PBEsol ΔSCF on r2SCAN+rVV10 geometries gives a surface Cu atom (bonded to 9 Cu, and to Ge of the adsorbate; level with the adsorbate-free surface's top heavy atom; one of 3 alike) beside reacted GeH2 (split into Ge (on Cu) and 2 × H (on Cu)) on adsorbate-free Cu (111) facet (at a coverage of 1.14/nm²) (remark: its lab check passed, but had no case like this; other products may be lower) an E_B(Cu 2p3/2) (E_F = 0, calibrated to one experimental line) of 932.90 eV and a Cu 2p3/2 binding energy shift relative to the substrate peak of 0.08 eV.